Within HSE06 on r2SCAN geometries, a Zn atom (neighbours O at 1.87, 1.87 and 2.08 Å; nearest metal Zn at 2.92 Å; 2.12 Å from the defect) at an O vacancy (charge +1; the missing O was bonded to 1 Ga and 2 Zn; nearest metals Ga at 1.8 Å, Zn at 2.1 Å, Zn at 2.1 Å, Zn at 3.2 Å and Zn at 3.5 Å) in amorphous InGaZnO4 quenched at 3 K/ps (remark: a learned potential made the glass; this form is never the stable one in HSE06) is found to have a s-like net spin within the atom's PAW radius of 0.000 electrons, an on-site p spin magnetisation within the PAW radius of 0.009 electrons and a d-projected spin population within the atomic PAW sphere of 0.018 electrons.